Zn$_4$SSe$_2$Te (P$\bar{4}$m2, No. 115) by MACE-MPA-0+D3(BJ) (machine-learned potential) → lowest optical phonon at the zone centre (negative if imaginary) 39.66 cm⁻¹